Simulation summary

[PBEsol] SnCd5S2Te4 (#8): density of states within about 0.4 eV of the Fermi energy = 0.213 states/eV per atom
[LDA] TaPd2Al (#65): density of states within about 0.4 eV of the Fermi energy = 0.599 states/eV per atom